Calculated properties

When the (10-10) surface of NiCsI3 [P63/mmc] (20.5 Å film) is calculated with DFT-PBEsol (remark: not the ground state), the surface energy γ is 0.09 J/m2.

We ran PET-OMat-S (machine-learned potential) on Mg3ZnC4N8 [R-3m] and found that its Hill-averaged shear modulus GH is 29.22 GPa, its Hill-averaged Young's modulus is 79.28 GPa, its elastic modulus C11 is 128.7 GPa, its elastic modulus C12 is 38.40 GPa, its elastic modulus C13 is 59.51 GPa and its elastic modulus C33 is 353.2 GPa.

We ran hybrid DFT (HSE06) on a (001) slab of Sn6Ir4Zr (about 10 Å thick (on the ordered crystal's own axes), with Pb for the outermost Sn) and found that its calculated bandgap is 0.00 eV.

We ran mBEEF on the (100) surface of SrTe2 [I4/mcm] (13.8 Å film) (remark: doubtful: it includes the strain energy of another functional's geometry) and found that its surface energy γ is 0.36 J/m2.

When Ba_K in cubic perovskite ZnKF3 (1 in 8) is calculated with DFT (LDA) (remark: doubtful), the M_tot per cell is 0.000 μ_B and the maximum spin magnetic moment on a single atom is 0.000 μ_B.

We ran DFT (r2SCAN) on V_Ge[0] (4-fold site) in Ir4NbLa2Ge3 [P-4m2] (30-atom cell, from the pure elements) and found that its defect formation enthalpy ΔHf is 3.29 eV.

We ran DFT-PBEsol on a (100) slab of PdNbHf (about 8 Å thick (on the ordered crystal's own axes), with Ag for the outermost Pd) and found that its ⟨dNN⟩ is 2.706 Å, its vertical distance between the top and bottom atoms is 7.010 Å and its nearest-neighbour distance from a substitution site to the rest of the slab is 2.829 Å.

When the (100) surface of NiYGe2 [Cmcm] (6.1 Å film) is calculated with hybrid DFT (HSE06), the work function is 4.30 eV.

When InAsSnS [R3m] is calculated with DFT (r2SCAN), the a is 4.660 Å, the cell parameter along the c axis is 17.56 Å, the crystal density is 5.137 g cm⁻³, the ⟨dNN⟩ is 2.646 Å and the average distance d_avg from As to the 4 nearest atoms is 2.745 Å.

When a neutral Br vacancy in Ba4SbSe2Br [I4/mmm] (32-atom cell) is calculated with hybrid DFT (HSE06), the calculated largest energy gap near the Fermi level is 0.876 eV, the calculated energy of the lowest unoccupied state relative to the highest occupied state is 0.876 eV, the M_tot per cell is 1 μ_B and the maximum spin magnetic moment on a single atom is 0.014 μ_B.

We ran HISS on H_i[0] in Mo2TaTi [P4mm] (32-atom cell) and found that its DOS within ~0.4 eV of EF is 0.735 states/eV per atom.

When V_Sn[0] in a sheet of SnMgAt4 (36-atom cell) is calculated with HISS, the CBM depth below vacuum is 5.96 eV.